First-principles data

monoclinic Al3 C1 N1 P2 Si1 (Pm) was studied in MACE-MPA-0 (machine-learned potential), where its lowest ω$_{opt}$(Γ) (< 0 if imaginary) equals 132.8 1/cm. Within MACE-MPA-0 (machine-learned potential), trigonal Al1 Ga1 H2 Sn2 Sr2 (P3m1) is found to have a lowest ω$_{opt}$(Γ) (< 0 if imaginary) of 39.30 1/cm. Within PBEsol, CaMgSb2 (I4/mmm) is found to have a lowest ω$_{opt}$(Γ) (< 0 if imaginary) of -57.67 1/cm. Within PET-OMat-S (machine-learned potential), tetragonal Co2 Ga1 Ta1 (P4/mmm) is found to have a lowest ω$_{opt}$(Γ) (< 0 if imaginary) of 108.6 1/cm. Within PBEsol, hexagonal C2 Si1 Ti1 (P6$_3$mc) is found to have a lowest ω$_{opt}$(Γ) (< 0 if imaginary) of 103.2 1/cm. TaPd8 (I4/mmm) was studied in GFN1-xTB (tight binding), where its lowest ω$_{opt}$(Γ) (< 0 if imaginary) equals 83.65 1/cm. CBrN (Imm2) was studied in PET-MAD-S 1.6+D3(BJ) (machine-learned potential), where its lowest ω$_{opt}$(Γ) (< 0 if imaginary) equals 95.37 1/cm. orthorhombic Cd1 Pb4 Te5 (Immm) was studied in GFN1-xTB (tight binding), where its lowest ω$_{opt}$(Γ) (< 0 if imaginary) equals 29.93 1/cm. monoclinic H1 I1 O1 Sr1 (C2/m) was studied in PBEsol, where its lowest ω$_{opt}$(Γ) (< 0 if imaginary) equals 42.53 1/cm, its direction-averaged optical dielectric constant equals 3.458 and its zero-frequency electronic refractive index (directional average) equals 1.859. Within rVV10, orthorhombic Hf1 Mg1 N1 Sn1 (Cmcm) is found to have a lowest ω$_{opt}$(Γ) (< 0 if imaginary) of -228.8 1/cm. Within PBEsol, rhombohedral Sr4 Te3 (R-3m) is found to have a lowest ω$_{opt}$(Γ) (< 0 if imaginary) of 38.36 1/cm. Within HSE06, Ca2MgAg4Cd3 (P-4m2) is found to have a lowest ω$_{opt}$(Γ) (< 0 if imaginary) of 37.81 1/cm. Within PET-MAD-S 1.6 (machine-learned potential), tetragonal Li1 Pd1 Pt4 Sb1 (P4/mmm) is found to have a lowest ω$_{opt}$(Γ) (< 0 if imaginary) of 62.86 1/cm. Within PET-MAD-S 1.6 (machine-learned potential), cubic Cu5 La1 (F-43m) is found to have a lowest ω$_{opt}$(Γ) (< 0 if imaginary) of 86.64 1/cm. Within PBEsol, NbRu6Si5 (Cmmm) is found to have a lowest ω$_{opt}$(Γ) (< 0 if imaginary) of 71.07 1/cm. monoclinic Hf1 Mo2 Sn1 (P2$_1$/m) was studied in PET-OMat-S (machine-learned potential), where its lowest ω$_{opt}$(Γ) (< 0 if imaginary) equals 44.29 1/cm. Within PET-OMat-S (machine-learned potential), orthorhombic Pt4 Ta1 V3 (Pmm2) is found to have a lowest ω$_{opt}$(Γ) (< 0 if imaginary) of 52.84 1/cm. Within PET-OMat-S (machine-learned potential), orthorhombic C1 Ta1 W2 (Cmmm) is found to have a lowest ω$_{opt}$(Γ) (< 0 if imaginary) of 66.30 1/cm. Within PET-MAD-S 1.6 (machine-learned potential), tetragonal Ag1 In1 Pb5 (P4/mmm) is found to have a lowest ω$_{opt}$(Γ) (< 0 if imaginary) of 17.53 1/cm. tetragonal Ag2 Ba1 Pb1 Si1 (I4mm) was studied in PET-OMat-S (machine-learned potential), where its lowest ω$_{opt}$(Γ) (< 0 if imaginary) equals 18.25 1/cm. Within PET-OMat-S (machine-learned potential), tetragonal As4 La5 Sb1 (I4/mmm) is found to have a lowest ω$_{opt}$(Γ) (< 0 if imaginary) of 38.76 1/cm. tetragonal Co2 In3 Mn1 (P4/mmm) was studied in MACE-MPA-0 (machine-learned potential), where its lowest ω$_{opt}$(Γ) (< 0 if imaginary) equals 80.49 1/cm. Within CHGNet 0.3.0 (machine-learned potential), rhombohedral Ba1 Co1 Ni3 O8 (R-3m) is found to have a lowest ω$_{opt}$(Γ) (< 0 if imaginary) of 51.29 1/cm. Within r2SCAN, a 2D form of Ge1 Se1 Te1 (both in-plane lattice constants changed by +0.5%) is found to have a lowest ω$_{opt}$(Γ) (< 0 if imaginary) of 62.93 1/cm.